Q: What does DFT (r2SCAN) give for the (111) surface of antiperovskite Sc3InC in Pm-3m (ending in C over Sc3In and, on the other side, ending in Sc3In over C)?
A: The mean surface excess energy per unit area is 2.22 J/m² and the isotropic part of the mean tensile surface stress is 0.0 N/m.

Task: estimate the r²SCAN+rVV10 result for the (110) face of monoclinic Hg3Se2S in Cc, monoclinic (Se termination above Hg and Se and, on the other side, Hg termination above Se, Hg and Se).
Answer: mean surface excess energy per unit area 0.40 J/m² and isotropic part of the mean tensile surface stress 0.2 N/m

Q: What does DFT (r2SCAN) give for the (100) face of orthorhombic BaCaSn3 in Cmce, orthorhombic (2 Ca termination above Ba and, on the other side, 2 Sn termination above Ba2Sn4)?
A: The mean surface excess energy per unit area is 0.69 J/m² and the isotropic part of the mean tensile surface stress is 0.5 N/m.

Q: What does DFT (r2SCAN) give for the (001) face of tetragonal BaAu2InSn in P4/nmm, tetragonal (a half layer of Ba termination above In and, on the other side, a half layer of Ba termination above Au)?
A: The mean surface excess energy per unit area is 0.78 J/m² and the isotropic part of the mean tensile surface stress is -0.2 N/m.